First-principles data

| compound | space group | method | formation energy [eV atom⁻¹] |
|---|---|---|---|
| rhombohedral NaYSSe | No. 160 | SevenNet-l3i5 (machine-learned potential) | -1.78 |